Pt3TeS2Se3 [Cm], sheet, 3 layers
functional: rVV10
remark: doubtful
ionization potential: 4.79 eV

La3Rh9B2Ge [P-3m1, trigonal], neutral point defect V_Rh (10-fold site), 30-site supercell, all Δμ = 0 relative to the elemental phases
functional: r2SCAN+D3(BJ)-ATM
formation energy: 0.23 eV

Mg3H4Si2O9 [P31m], sheet, 2 layers
functional: rVV10
cleavage energy: 0.99 J/m²

RbLiZnO2 [C2/m, monoclinic], (100) face, 14.3 Å thick film
functional: HSE06
ionization potential: 3.70 eV

BaSn2F5I [Pmma, orthorhombic]
functional: PBEsol
lattice constant a: 9.239 Å
lattice constant b: 4.216 Å
lattice constant c: 9.095 Å

Sr3CaAl8 [P3m1], neutral Sr vacancy (next to 12 Al and 4 Sr), 36-atom cell, from the pure elements
functional: HSE06
remark: doubtful: it includes the strain energy of another functional's geometry
formation energy: 1.79 eV

Ti2VC [P6_3/mmc, hexagonal], neutral point defect Vac_C, 32-atom host supercell
functional: r2SCAN+rVV10
remark: doubtful: the cells may differ in a second way, such as a distortion that only some of them made, so their differences needn't come from the stated change
density of states within about 0.4 eV of the Fermi level: 0.940 states/eV per atom

ordered HgSe0.75S0.25 [Cm, monoclinic]
functional: PBEsol
shear modulus (Hill average): 14.19 GPa
Young's modulus (Hill average): 39.06 GPa
highest zone-centre vibration of the computed cell: 239.2 cm⁻¹
energy of mixing from HgSe and HgS in the P63mc structure: 4.393 meV/atom
Poisson's ratio (Hill average): 0.377
longitudinal speed of sound in a polycrystal: 3.002 km/s

Nb2IrPdSi2 [Pmc2_1, orthorhombic], (010) face, 7.3 Å thick film
functional: HSE06
work function: 4.56 eV

MgZn2Te3 [Cc, monoclinic], (010) face, 13.2 Å thick film
functional: LDA
ionization potential: 5.44 eV

ordered Mg0.2Cd0.8O [I-4, tetragonal]
functional: PBEsol
remark: doubtful: the gap is so narrow that the bands may be inverted
mean electron effective mass: 0.06 electron masses

KP2BiSe6 [P21], neutral Se vacancy (site 6 of 6), 40-atom cell
functional: HSE06
mean outward shift of the defect site's first shell of neighbours: -0.423 Å
largest shift of a host atom: 0.549 Å